Calculations on Ir3Ga2S2 [R-3m, No. 166] with r2SCAN yield a mean net atomic charge of Ir from Bader analysis of -0.24 e, a mean net atomic charge of Ga from Bader analysis of 0.87 e and a mean net atomic charge of S from Bader analysis of -0.50 e.

Calculations on Mg2HfSnO6 [R3, No. 146] with r2SCAN yield a calculated bandgap energy of 4.67 eV.